Simulation summary

When Tl2SnTe2 (Cm) (pair: Sn Tl) is calculated with a learned potential, the cost of the cheapest exchange of two atoms by a learned potential, in cells that it relaxed and DFT didn't is 0.01 eV and the height of the lowest other order in the smallest cells, or in any if it lies clearly below the crystal, by a learned potential, in cells that it relaxed and DFT didn't is -2 meV per atom.
We ran a learned potential on Pd2GaSn (P2_1/m) (pair: Ga Sn) and found that its cost of the cheapest exchange of two atoms by a learned potential, in cells that it relaxed and DFT didn't is 0.01 eV and its height of the lowest other order in the smallest cells, or in any if it lies clearly below the crystal, by a learned potential, in cells that it relaxed and DFT didn't is -28 meV per atom.